Simulation summary

rhombohedral PbAl2SnO6 (space group R32) was studied in DFT (PBE), where its density of states within about 0.2 eV of the Fermi level equals 0.067 states/eV per atom.